Computed values

According to rev-vdW-DF2, tetragonal Li2HgSiSe4 (space group I-42m, no. 121) has a shear modulus (Hill average) of 14.73 GPa, a Young's modulus (Hill average) of 38.95 GPa, an elastic constant C11 of 53.79 GPa, an elastic constant C12 of 34.61 GPa and an elastic constant C13 of 28.45 GPa.
According to SevenNet-l3i5 (machine-learned potential), rhombohedral SnIrF6 (space group R-3, no. 148) has a shear modulus (Hill average) of 8.59 GPa, a Young's modulus (Hill average) of 21.16 GPa, an elastic constant C11 of 20.97 GPa, an elastic constant C12 of 1.56 GPa, an elastic constant C13 of 14.55 GPa and an elastic constant C33 of 37.37 GPa.